DFT results

With HSE12s, we obtain for Ir2Y5Sb [I4/mcm, No. 140] a density of states within about 0.4 eV of the Fermi level of 0.717 states/eV per atom.